DFT results

trigonal SrCa$_{2}$Sb$_{2}$ in P$\bar{3}$m1, trigonal / r²SCAN / optical permittivity ε$_{opt}$: 7.04
monoclinic Sr(SCN)$_{2}$ in C2/c, monoclinic / HSE06 / calculated energy gap: 5.01 eV